DFT results

r2SCAN+rVV10 gives a free-standing (110) film of 6 cation layers cut from tetragonal (P42/nmc) Hf0.5Zr0.5O2 (indexed on a 3.6 × 3.6 × 5.2 Å cell, Hf and Zr in alternate planes, with 3 H2O taken up on each face per 26 Å² cell) (remark: not checked against measurements; some molecules are loosely bound and turn easily; sensitive to the arrangement of H) an unsigned vacuum potential jump ΔV<sub>vac</sub> between opposite faces of 0.32 eV and an IP − IP_bare (each from the bulk valence band edge and averaged over both faces) of -1.96 eV. PBEsol on r2SCAN+rVV10 geometries predicts that a free-standing (100) film of 6 cation layers cut from polar orthorhombic (Pca21) HfO2 (polar axis c, with 2 H2O taken up on each face per 25 Å² cell) (remark: not checked against measurements; sensitive to the arrangement of H) has an unsigned vacuum potential jump ΔV<sub>vac</sub> between opposite faces of 0.01 eV. r2SCAN on r2SCAN+rVV10 geometries gives a free-standing (001) film of 6 cation layers cut from monoclinic (P21/c) ZrO2 (with 2 H2O taken up on each face per 27 Å² cell) (remark: not checked against measurements; sensitive to the arrangement of H) an unsigned vacuum potential jump ΔV<sub>vac</sub> between opposite faces of 0.01 eV.